Calculated properties

At the PBEsol level, Fe3Li3Se4 (space group Cm, no. 8) (-3% (001) biaxial strain) shows a net spin moment of 0.32 μB per atom. According to LDA, SSeV (space group P-6m2, no. 187) has a net spin moment of 0.18 μB per atom. At the vdW-DF-C09 level, O6OsPbSrZr (space group I-4, no. 82) shows a net spin moment of 0.20 μB per atom. According to PBE, KLaRu2O6 (space group P4/mmm) (remark: doubtful) has a net spin moment of 0.08 μB per atom. At the WC level, PbVO3 (space group Pm-3m) (on the lattice of PbSbO3) shows a net spin moment of 0.20 μB per atom. At the r2SCAN level, MnS (space group R-3m, no. 166) (-1.2% (0001) biaxial strain) shows a net spin moment of 0.00 μB per atom. At the PBE+D3(BJ) level, Pt2Se4Te2V (space group P-3m1, no. 164) (P = 6 GPa) shows a net spin moment of 0.17 μB per atom. At the HSE06 level, ScCrFeCoO6 (space group R3) (+2.25% shear strain between [1-100] and [0001]) shows a net spin moment of 0.80 μB per atom. According to PBE, Mn3NiCu2Al6 (space group P2/m) (at 3 GPa) has a net spin moment of 0.50 μB per atom. According to r2SCAN+rVV10, Co9Cu (space group Amm2, no. 38) has a net spin moment of 1.61 μB per atom. At the PBEsol level, CoNi4Cu5 (space group P-6m2) (+3% biaxial strain in the (0001) plane) (remark: doubtful) shows a net spin moment of 0.19 μB per atom. According to PBE+U, RbNiCrF6 (space group Imma) has a net spin moment of 0.00 μB per atom.